Computed values

With r²SCAN, we obtain for rhombohedral Pt$_3$Mg$_4$(0001) surface in R$\bar{3}$m, rhombohedral (21.2 Å film) a work function of 3.30 eV.
With HSE, we obtain for D1a Ni$_4$W(1 0 1) surface (9.0 Å film) a work function of 4.72 eV.
With r²SCAN+SOC, we obtain for tetragonal Cu$_5$Ta(1 0 1) surface in P4/mmm, tetragonal (7.8 Å film) a work function of 4.50 eV.
With HSEsol, we obtain for tetragonal ordered CoGa$_{0.8}$Al$_{0.2}$(1 1 0) surface in P4/mmm, tetragonal (8.0 Å film) a work function of 4.88 eV.